crystal & symmetry & system & theory & density of states within about 0.4 eV of the Fermi energy [states/eV per atom] \\
\hline
YAu4Ag & F-43m, No. 216 & neutral Y_Au center, supercell size: 24 atoms & LAK & 0.399 \\